DFT results

Task: estimate the DFT-r2SCAN result for La2PoO2 [I4/mmm].
Answer: electron effective mass 1.70 mₑ

Q: What does DFT-r2SCAN give for NaLiRuF6 [C2/c]?
A: The electron DOS effective mass is 24 mₑ, the conduction band effective density of states N_c at 300 K is 3e+21 per cm³, the energy distance to the next-lowest conduction band with the same spin orientation is 0.00 eV, the exchange splitting between the conduction band minima of the two spin channels is 1.83 eV, the effective mass of holes is 49 mₑ and the hole DOS effective mass is 20 mₑ.

Task: estimate the r2SCAN shifted to the HSE06 gap with spin–orbit coupling result for Cs3SrPb2F9 [P-3m1].
Answer: RI (long-wavelength limit) 1.63, optical permittivity ε_opt 2.64, n(589 nm) 1.65, long-wavelength refractive-index anisotropy 0.000, 589 nm birefringence 0.000 and V-number 31

Task: estimate the DFT-HSE06 result for AgCuF4 [P21/c].
Answer: largest absolute integrated magnetization in any Cu atomic sphere 0.81 μB, largest absolute integrated magnetization in any Ag atomic sphere 0.61 μB and largest absolute integrated magnetization in any F atomic sphere 0.12 μB